Formula; Symmetry; Theory; Calculated band-gap energy [eV]
Al2NP; P-6m2; LDA; 0.3